Calculated properties

At the PET-OMat-S (machine-learned potential) level, MnRhHg2 [Fm-3m] (external pressure of 3 GPa) shows a volume per atom of 17 Å3/atom.
According to WC, ZnY [Pm-3m] (in the unit cell of MgY) has a computed VBM–CBM gap of 0.0 eV. When unstrained ZnY (Pm-3m) is measured, the band gap is 0 eV (a metal, no gap).